- bulk NiCl2 in R-3m, etch reaction NiCl2(s) + dmpe(g) → NiCl2(dmpe)(g) (dmpe = 1,2-bis(dimethylphosphino)ethane): RPBE//r2SCAN+rVV10 (remark: only r2SCAN+rVV10 has a lab check's verdict; another spin state is close in energy) ΔE_overall per atom removed -1.60 eV
- α-AlF3 (01-12) surface with one additional AlF3 unit on it, reaction Al* + 3 F* + 3 H(Me2amd)(g) → Al(Me2amd)3(g) + 3 HF(g) (Me2amd = N,N'-dimethylacetamidinate) at the added Al atom (originally bonded to 5 F), 1.92 nm² slab cell: ωB97M-V//r2SCAN+rVV10 (remark: r2SCAN+rVV10 missed its lab check on which materials etch) ΔE_overall per atom removed 4.26 eV
- fluorinated wurtzite ZnO(10-10), with 11.9 F per nm², reaction Zn* + 2 F* + HCl(g) → Zn vacancy + ZnFCl(g) + HF(g) at a top Zn atom (originally bonded to 4 F and 1 O), 1.34 nm² cell: RPBE//r2SCAN+rVV10 (remark: r2SCAN+rVV10 missed its lab check on which materials etch; the surface is metastable, as it has a lower form) ΔE_overall per atom removed 0.78 eV
- fluorinated β-Ga2O3(010), with 11.6 F per nm², reaction Ga* + 3 F* + SiH4(g) → Ga vacancy + GaHF2(g) + SiH3F(g) at a top Ga atom (originally bonded to 3 F and 2 O), 1.37 nm² cell: HSE06-D3(BJ)//r2SCAN+rVV10 (remark: r2SCAN+rVV10 missed its lab check on which materials etch; the surface is metastable, as it has a lower form) ΔE_overall per atom removed 3.54 eV
- AlOF (amorphous), reaction Al* + 3 F* + 2 Sn(acac)2(g) → Al vacancy + AlF(acac)2(g) + 2 SnF(acac)(g) at a top Al atom (originally bonded to 4 F and 2 O), rebuilt surface structure, A_cell = 1.39 nm²: rev-vdW-DF2//r2SCAN+rVV10 (remark: r2SCAN+rVV10 missed its lab check on which materials etch; one site of one small amorphous model) ΔE_overall per atom removed 3.28 eV
- fluorinated monoclinic ZrO2(-111) surface at a F coverage of 18.0 nm⁻², reaction Zr* + 4 F* + 3 HNMe2(g) → Zr vacancy + ZrF(NMe2)3(g) + 3 HF(g) at a top Zr atom (originally bonded to already come out onto the surface, 6.4 Å from its site, and has 6 F), rebuilt surface structure, A_cell = 1.33 nm²: RPBE//r2SCAN+rVV10 (remark: r2SCAN+rVV10 missed its lab check on which materials etch; the surface has many rebuilt forms, and lower ones may exist; the surface is metastable, as it has a lower form) ΔE_overall per atom removed 4.74 eV
- bulk HfF4 crystal in C2/c, etch reaction HfF4(s) + 2 PMe3(g) → HfF4(PMe3)2(g): r2SCAN+rVV10 ΔE_overall per atom removed 0.95 eV
- (-111) surface of β-ZrF4, reaction Zr* + 4 F* + 3 Hacac(g) → Zr vacancy + ZrF(acac)3(g) + 3 HF(g) at a top Zr atom (originally bonded to 6 F), 1.80 nm² slab cell: HSE06-D3(BJ)//r2SCAN+rVV10 (remark: r2SCAN+rVV10 missed its lab check on which materials etch) ΔE_overall per atom removed 2.28 eV
- (100) surface of HfF4 with one extra HfF4 unit, reaction Hf* + 4 F* + H(Me2amd)(g) → HfF3(Me2amd)(g) + HF(g) (Me2amd = N,N'-dimethylacetamidinate) at the added Hf atom (originally bonded to 6 F), 1.52 nm² slab cell: rev-vdW-DF2//r2SCAN+rVV10 (remark: r2SCAN+rVV10 missed its lab check on which materials etch) ΔE_overall per atom removed 1.63 eV
- YF3 (010), reaction Y* + 3 F* + 2 C2H6(g) → Y vacancy + YF(C2H5)2(g) + 2 HF(g) at a top Y atom (originally bonded to 8 F), 1.66 nm² slab cell: RPBE//r2SCAN+rVV10 (remark: r2SCAN+rVV10 missed its lab check on which materials etch) ΔE_overall per atom removed 8.96 eV
- InF3 (01-12), reaction In* + 3 F* + 2 CH3OH(g) → In vacancy + InF(OCH3)2(g) + 2 HF(g) at a top In atom (originally bonded to 6 F), 1.17 nm² slab cell: r2SCAN+rVV10 (remark: this method missed its lab check on which materials etch) ΔE_overall per atom removed 5.69 eV
- ZnF2 (110), reaction Zn* + 2 F* + 2 SiBr4(g) → Zn vacancy + ZnBr2(g) + 2 SiFBr3(g) at a top Zn atom (originally bonded to 5 F), 1.65 nm² slab cell: ωB97M-V//r2SCAN+rVV10 (remark: r2SCAN+rVV10 missed its lab check on which materials etch) ΔE_overall per atom removed 1.08 eV
- am-HfO2 with 6.7 F per nm² of surface, reaction Hf* + 4 F* + 4 Al(CH3)3(g) → Hf vacancy + Hf(CH3)4(g) + 4 AlF(CH3)2(g) at a top Hf atom (originally bonded to 5 F and 1 O), 1.19 nm² slab cell: HSE06-D3(BJ)//r2SCAN+rVV10 (remark: r2SCAN+rVV10 missed its lab check on which materials etch; one patch of a glass that a learned potential made; the surface is metastable, as it has a lower form) ΔE_overall per atom removed 5.17 eV
- fluorinated α-Al2O3(0001) with 10.2 F/nm², reaction Al* + 3 F* + CO(g) → Al vacancy + AlF3(CO)(g) at a top Al atom (originally bonded to 3 F and 3 O), rebuilt surface structure, A_cell = 1.37 nm²: ωB97M-V//r2SCAN+rVV10 (remark: not checked against measurements; the starting site has a lower form; the surface has many rebuilt forms, and lower ones may exist) ΔE_overall per atom removed 3.96 eV
- bulk GaF3 crystal in R-3c, etch reaction GaF3(s) + 2 HI(g) → GaFI2(g) + 2 HF(g): rev-vdW-DF2//r2SCAN+rVV10 (remark: only r2SCAN+rVV10 has a lab check's verdict) ΔE_overall per atom removed 1.03 eV
- SrF2 (111), reaction Sr* + 2 F* + CH3OH(g) → Sr vacancy + SrF(OCH3)(g) + HF(g) at a top Sr atom (originally bonded to 7 F), 1.29 nm² slab cell: r2SCAN+rVV10 (remark: this method missed its lab check on which materials etch) ΔE_overall per atom removed 7.51 eV
- bulk CaO crystal in Fm-3m, etch reaction CaO(s) + 2 Hacac(g) → Ca(acac)2(g) + H2O(g): ωB97M-V//r2SCAN+rVV10 (remark: only r2SCAN+rVV10 has a lab check's verdict) ΔE_overall per atom removed 0.16 eV
- adatom-bearing Co(0001), reaction Co* + 2 HCl(g) + 2 NH3(g) → CoCl2(NH3)2(g) + H2(g) at the added Co atom (originally bonded to 3 Co), 1.31 nm² slab cell: rev-vdW-DF2//r2SCAN+rVV10 (remark: not checked against measurements; another spin state is close in energy) ΔE_overall per atom removed -1.62 eV
- MgF2(110), reaction Mg* + 2 F* + HCOOH(g) → Mg vacancy + MgF(HCOO)(g) + HF(g) at a top Mg atom (originally bonded to 5 F), 1.58 nm² cell: RPBE//r2SCAN+rVV10 (remark: r2SCAN+rVV10 missed its lab check on which materials etch) ΔE_overall per atom removed 4.05 eV
- bulk Cu2O crystal in Pn-3m, etch reaction 1/2 Cu2O(s) + Htfac(g) → Cu(tfac)(g) + 0.5 H2O(g) (tfac = trifluoroacetylacetonate): rev-vdW-DF2//r2SCAN+rVV10 (remark: only r2SCAN+rVV10 has a lab check's verdict) ΔE_overall per atom removed 1.67 eV
- six-coordinated surface site of ScF3(100), reaction Sc* + 3 F* + 2 Hacac(g) → Sc vacancy + ScF(acac)2(g) + 2 HF(g) at a top Sc atom (originally bonded to 6 F), 1.62 nm² slab cell: ωB97M-V//r2SCAN+rVV10 (remark: r2SCAN+rVV10 missed its lab check on which materials etch; includes a rearrangement of the surface; the vacancy's form may be peculiar to r2SCAN+rVV10) ΔE_overall per atom removed 3.27 eV
- CuCl2 (001), reaction Cu* + 2 Cl* + C2H6(g) → Cu vacancy + CuCl(C2H5)(g) + HCl(g) at a top Cu atom (originally bonded to 4 Cl), 1.67 nm² slab cell: RPBE//r2SCAN+rVV10 (remark: r2SCAN+rVV10 missed its lab check on which materials etch; a lower magnetic state may exist; its electronic state is in doubt) ΔE_overall per atom removed 2.58 eV
- bulk In2O3 crystal in Ia-3, etch reaction 1/2 In2O3(s) + 3 H(Me2amd)(g) → In(Me2amd)3(g) + 1.5 H2O(g) (Me2amd = N,N'-dimethylacetamidinate): RPBE//r2SCAN+rVV10 (remark: only r2SCAN+rVV10 has a lab check's verdict) ΔE_overall per atom removed 0.67 eV
- LaF3 (0001), reaction La* + 3 F* + 2 PMe3(g) → La vacancy + LaF3(PMe3)2(g) at a top La atom (originally bonded to 9 F), 1.33 nm² slab cell: RPBE//r2SCAN+rVV10 (remark: not checked against measurements) ΔE_overall per atom removed 2.12 eV
- bulk MgCl2 in R-3m, etch reaction MgCl2(s) + HI(g) → MgClI(g) + HCl(g): r2SCAN+rVV10 ΔE_overall per atom removed 2.64 eV